First-principles data

According to DFT (r2SCAN), an O atom (bonded to 2 In and 1 Ga; 3.67 Å from the defect) at interstitial H (charge +1; as a hydroxyl; nearest metals Zn at 2.4 Å, Zn at 2.5 Å, Ga at 2.6 Å, In at 2.7 Å and In at 2.8 Å) in amorphous In-Ga-Zn oxide (In:Ga:Zn = 4:2:3) (remark: not checked against measurements; a learned potential made the glass; without the cell's charged background, about 0.2 eV higher per unit of positive charge; with the core hole its sign may differ) has an initial-state O 1s binding-energy shift (relative to its element's mean in the defect-free film) of -0.30 eV and an initial-state O 1s binding-energy shift (relative to the same atom without the defect) of 0.00 eV.

According to r2SCAN+rVV10//rev-vdW-DF2, the reaction Ru(dmpd)2* + H* → Ru(dmpd)* + Hdmpd* on Ru(0001) precovered with 5.0 H per nm² (1.59 nm² cell, Hdmpd: 2,4-dimethyl-1,3-pentadiene, dmpd: 2,4-dimethylpentadienyl) (remark: the same calculation in rev-vdW-DF2 missed its lab check on clean surfaces' barriers; the search may have missed a lower arrangement of the layer; the barrier may be too low, as DFT didn't follow the whole path; DFT didn't follow the whole path) has an activation barrier from the separately adsorbed reactants of 0.88 eV.

According to ωB97X-D3(BJ), gaseous MoHF2⁻ (quintet, anion of: difluorohydridomolybdenum) has a Mo-H distance of 1.750 Å, a Mo-F distance (center to ligand) of 2.031 Å, a F-Mo-F angle of 149 degrees, a smallest F-Mo-H angle of 95 degrees and a largest F-Mo-H angle of 116 degrees.

At the RPBE at r2SCAN's lattice level, a zirconium substitutional on silicon complexed with a carbon substitutional on silicon in alpha-quartz SiO₂ [P3₂21, #154] (charge 0, C1 symmetry, local vibrational mode: the 3rd highest of 5, in a phonon gap) (remark: its lab check passed, but had no case like this; the structure may be metastable in r2SCAN) shows a harmonic wavenumber of 933 cm-1.

At the hybrid DFT (HSE06) level, oxygen vacancy in low-density amorphous InGaZnO₄ (4.75 g/cm³) (mean over 3 sites with 2 In + 1 Zn around the O site, Fermi level at the conduction band minimum, against ½O2) (remark: a learned potential made the glass; not checked against measurements) shows a formation energy (charge 0) of 2.33 eV.

At the HSE06 on r2SCAN+rVV10 geometries level, La-substituted wurtzite Al₀.₆₇Sc₀.₃₃N (4.17% cation-site substitution) (stress-free, one quasi-random Al30Sc16La2N48 cell, lowest unconstrained path found for polarization reversal in 48 formula units) shows a calculated band gap (at the transition state) of 3.83 eV.

At the HSE06+D3(BJ) level, an O vacancy near the interface of amorphous HfO₂ on single-layer MoS₂ (5.2 Å into the amorphous HfO2 from interface 1, at a site bonded to 4 Hf) (remark: one site in one model) shows a net spin moment (charge state +1) of 1 μB, a shortest distance across the vacancy, Hf-Hf (charge state +1) of 3.34 Å and a largest Hirshfeld spin of one atom, on Hf (charge state +1) of 0.24 μB.

According to hybrid DFT (HSE06), a Si atom (bonded to 3 O at 1.63 to 1.66 Å and 1 Si at 2.39 Å; 1.8 Å from the defect's centre; 0.1 Å into the amorphous SiO2 from the interface) at a Si vacancy (charge +1; spin moment 1 μB; 0.6 Å into the Si from the interface) in a stack of SiO₂-covered Si(001) (model #3) (remark: one small model of the interface; includes a wider rearrangement of the stack; atoms move off their sites; not converged with the cell's size) has an intrinsic-atomic-orbital (IAO) charge of Si (ground state) of 1.48 e.

According to PBE0-D3(BJ)//ωB97X-D3(BJ), the gas-phase dissociative ionization e⁻ + RhCp(NMe3) → Rh(NMe3) + Cp⁺ + 2 e⁻ (remark: not checked against measurements) has a thermochemical threshold energy at 0 K of 11.69 eV.

According to hybrid DFT (HSE06), a V_O filled by one H in amorphous In-Ga-O, In:Ga = 1:1 (mean over 5 sites with 3 In + 1 Ga around the site) (remark: a learned potential made the glass; not checked against measurements; in r2SCAN it would probably ionise first at some sites) has a lowest single-hop barrier (charge +1, from H on metal to a hydroxyl) of 1.03 eV.

According to r2SCAN+rVV10, a full inhibitor layer of bis(dimethylamino)dimethylsilane (bound by SiMe2(NMe2)2 → SiC4H12N* + C2H6N*) on clean C54-TiSi₂(001) (1.57 nm² cell, 1.3 molecules per nm²) (remark: the slab has a lower form) has a work function of 2.92 eV.

At the hybrid DFT (HSE06) level, interstitial zinc in ordered Hf₀.₅Zr₀.₅O₂ [Cmmm, #65] (remark: a lower state may be missing; a further charge may be stable; this method missed its lab check) shows a highest stable charge of 2 e and a lowest stable charge of 0.00 e.

According to r2SCAN+rVV10 on rescaled r2SCAN geometries, one B atom captured by the Cu monovacancy in CuAl₂ [I4/mcm, #140] (B next to 2 Cu and 8 Al, including the vacancy's formation, B taken from B2H6 with release of H2, removed Cu referred to the pure element) (remark: not checked against measurements) has a solution energy (without zero-point energy) of 1.61 eV and a solution energy (with zero-point energy from r2SCAN) of 1.22 eV.

At the DFT (PBEsol) level, the band of the bend of GaH bonded to three N (9 modes per cell) on GaN(0001), with H on three in four of the top Ga atoms (1.0 nm² cell) (remark: not checked against measurements; the slab has an unscreened polarization field) shows an infrared intensity (per cell, field normal to the surface) of 0.0 km/mol.

According to r2SCAN+rVV10 on rescaled rev-vdW-DF2 geometries, a single Sb-for-Si substitution in the terminating Si plane of CoSi₂(111) (remark: the same calculation in rev-vdW-DF2 missed its lab check on pure metals; the thin clean slab is slightly more stable with its upper planes slid) has a substitution energy (Sb taken from gaseous SbH3 minus 3/2 H2, Si returned to solid Si) of -1.95 eV and a segregation energy (from the like site 6.1 Å deep, negative if this site is favored) of -2.33 eV.

At the LAK level, BaCu8As4 [I4/m] (r2SCAN structure) shows a ballistic conductance per area (across the (001) plane) of 0.467 ×10¹⁵ S/m², a ballistic conductance per area (across the (100) plane) of 0.234 ×10¹⁵ S/m², a ballistic conductance per area (across the (110) plane) of 0.239 ×10¹⁵ S/m², a ballistic conductance per area (across the (101) plane) of 0.453 ×10¹⁵ S/m² and a ballistic conductance per area (across the (111) plane) of 0.439 ×10¹⁵ S/m².

At the DD-r2SCAN level, interstitial fluorine complexed with a silicon vacancy in Si (net spin 0 μB at charge +1 and 1 μB at charge 0) shows a mass-weighted displacement ΔQ between the charge states (+1/0) of 4.42 amu^½ Å and a largest displacement of an atom between the charge states (+1/0) of 0.43 Å.

According to r2SCAN with HSE06 band edges + a polaron self-interaction correction, an yttrium substitutional on indium in ordered In₀.₁₂₅Al₀.₈₇₅N [Cm, #8] (an ordered alloy) has a zero phonon line (electron capture at charge +1) of 3.94 eV, a relaxation energy (electron capture at charge +1) of 0.64 eV, a mean phonon energy (electron capture at charge +1) of 68 meV, a lower bound on the Huang Rhys factor (electron capture at charge +1) of 9.5, a classical barrier to nonradiative capture (electron capture at charge +1) of 4.24 eV and an emission width at 300 K (electron capture at charge +1) of 0.53 eV.

At the r2SCAN+rVV10 level, adsorbed GeF₄ on hydroxylated alpha-Al₂O₃(0001), 15.3 bridging OH/nm² (coverage 0.73 per nm², intact) shows a net Bader charge on the adsorbate of -0.22 e and a vacuum level shift on adsorption of 1.10 eV.

According to DFT (r2SCAN), the vacancy left by removing one Lu atom from the Lu/Si-terminated (001) surface of CrB-type LuSi (ideal cut) (remark: this method missed its lab check on pure metals' adatoms; this ideal face wouldn't be stable in equilibrium) has a migration barrier (along [100]) of 1.74 eV and an activation energy of diffusion, formation plus migration (along [100], stoichiometric crystal at 300 °C) of 2.79 eV.

At the DD-r2SCAN level, a sulfur substitutional on carbon in 4H-SiC (in its lowest form at each charge) (remark: not checked against measurements) shows a relaxation volume (charge +1, Fermi level at the valence band top) of 10.2 Å³, a relaxation volume (charge +1, Fermi level at the conduction band bottom) of 10.6 Å³, a slope of the formation energy with tensile biaxial strain in the (001) plane (charge +1, Fermi level at the valence band top) of -314 meV/%, a slope of the formation energy with tensile strain under uniaxial stress along [100] (charge +1, Fermi level at the valence band top, minimum over orientations) of -130 meV/% and a slope of the formation energy with tensile strain under uniaxial stress along [100] (charge +1, Fermi level at the valence band top, maximum over orientations) of -116 meV/%.

At the DFT (r2SCAN) level, an O atom (bonded to 1 In, 1 Ga and 1 Zn; to 1 In, 1 Ga and 2 Zn without the defect; 2.91 Å from the defect) at interstitial H (charge -1; as a hydroxyl; nearest metals Zn at 2.3 Å, Zn at 2.5 Å, Zn at 2.6 Å, In at 2.9 Å and Zn at 2.9 Å) in amorphous phase of In-Ga-Zn-O with 1:1:2 cation stoichiometry (remark: not checked against measurements; a learned potential made the glass; it may ionize in a larger cell; metals trap two of the electrons, and in HSE06 such forms are almost never as stable as charge +1; includes a lasting rearrangement of the glass; without the cell's charged background, about 0.2 eV higher per unit of positive charge; with the core hole its sign may differ) shows an initial-state O 1s binding-energy shift (relative to its element's mean in the defect-free film) of -0.29 eV and an initial-state O 1s binding-energy shift (relative to the same atom without the defect) of -0.30 eV.

According to hybrid DFT (HSE06), interstitial O in amorphous Ga2O3 (at a site where it rests at charge 0 as a peroxide ion, with O bonded to Ga at 1.86 Å, Ga at 2.16 Å, and O bonded to Ga at 1.90 Å, Ga at 2.16 Å) (remark: a learned potential made the glass; not checked against measurements, and a related check on crystals missed; a single hole may be bound too weakly; one site in one model) has an effective correlation energy U of -1.33 eV.

According to HSE06 on r2SCAN geometries, an O atom (bonded to 2 In and 2 Zn; to 2 In and 1 Zn without the defect; 3.32 Å from the defect) at an O vacancy (charge +2; the missing O was bonded to 1 In and 3 Zn; nearest metals Zn at 1.8 Å, Zn at 2.4 Å, Zn at 2.5 Å, Zn at 2.9 Å and In at 3.2 Å) in amorphous In-Ga-Zn oxide (In:Ga:Zn = 5:1:6) (remark: such values missed their lab check; a learned potential made the glass) has a quadrupole coupling C_Q of ¹⁷O of -2.15 MHz.

According to scalar-relativistic MP2, the helium–krypton neutral-atom pair in isolation (lowest electronic state found, relative to the separate atoms) (remark: the same calculation in r2SCAN missed its lab check on noble gases' repulsion below 80 eV) has an interaction energy (1.4 Å apart) of 7.477 eV, an interaction energy (1.5 Å apart) of 5.401 eV, an interaction energy (1.6 Å apart) of 3.872 eV, an interaction energy (1.8 Å apart) of 1.948 eV, an interaction energy (2 Å apart) of 0.954 eV and an interaction energy (2.2 Å apart) of 0.453 eV.

According to DFT (r2SCAN), Si on Hf's site next to Sn on Hf's site in monoclinic HfO2 [P21/c] (charge -2, C1 symmetry, local vibrational mode: the highest of 3, mainly a stretch of O-Si) (remark: its lab check passed, but had no case like this; the structure may be metastable in r2SCAN) has a harmonic wavenumber of 947 cm-1, a harmonic wavenumber (³⁰Si in place of ²⁸Si at the defect's Si) of 942 cm-1 and a harmonic wavenumber (¹⁸O in place of ¹⁶O at an O 1.63 Å from the defect's Si) of 910 cm-1.

At the hybrid DFT (HSE06) level, a nitrogen self-interstitial complexed with interstitial hydrogen in AlN (in its lowest form at each charge) (remark: not checked against measurements) shows a lowest principal value of the elastic dipole (positive if it expands the crystal) (charge +1, Fermi level at the valence band top) of 9.9 eV, a middle principal value of the elastic dipole (positive if it expands the crystal) (charge +1, Fermi level at the valence band top) of 15.6 eV and a highest principal value of the elastic dipole (positive if it expands the crystal) (charge +1, Fermi level at the valence band top) of 24.8 eV.

At the ωB97M-V//ωB97X-D3(BJ) level, the breakup of the free negative ion LaOCl⁻ into LaCl and O⁻ fragments (remark: not checked against measurements; a ground state's spin is unsure; spin-contaminated) shows a dissociation energy at 0 K of 7.02 eV.

According to RPBE, LaPd₂Si₂ [I4/mmm, #139] (remark: not checked against measurements) has a ballistic conductance per area (across the (001) plane) of 0.727 ×10¹⁵ S/m², a ballistic conductance per area (across the (100) plane) of 0.511 ×10¹⁵ S/m², a ballistic conductance per area (across the (110) plane) of 0.502 ×10¹⁵ S/m², a ballistic conductance per area (across the (101) plane) of 0.573 ×10¹⁵ S/m², a ballistic conductance per area (across the (111) plane) of 0.535 ×10¹⁵ S/m² and a ballistic conductance per area (mean over all planes) of 0.604 ×10¹⁵ S/m².

At the CCSD(T)//ωB97X-D3(BJ) level, gaseous InMe(OMe) (name: methoxo(methyl)indium) (remark: not checked against measurements) shows a vertical ionization energy of 7.47 eV, an adiabatic ionization energy of 6.59 eV, a vertical electron affinity of 1.41 eV, an adiabatic electron affinity of 1.79 eV and an anion vertical detachment energy of 2.08 eV.

According to RPBE//r2SCAN+rVV10, the reaction Hf(CH3)2* + 2 F* → Hf vacancy + HfF2(CH3)2(g) at a top Hf atom (originally bonded to 6 F) on a-HfF₄ (1.39 nm² cell) (remark: not checked against measurements; one site of one small amorphous model) has a desorption energy of the etch product of 0.61 eV.

At the PBEsol on r2SCAN+rVV10 geometries level, a (001)-oriented SrRuO₃/P4mm-BaTiO₃/SrRuO₃ heterostructure with RuO₂-terminated electrodes under short-circuit boundary conditions (17 cation planes thick, ending in BaO, cubic perovskite SrRuO3 strained to fit the film, abrupt single-domain model, with Ca in place of all the outermost cations at its top interface) (remark: not checked against measurements; sensitive to spin; a band edge may be pinned at the Fermi level; a band edge is near the Fermi level in r2SCAN+rVV10, so carriers may spill into the film; such voltages were far off in lab checks, mostly with the wrong sign) shows a built-in voltage (top electron barrier minus bottom, at zero displacement field) of 0.05 V.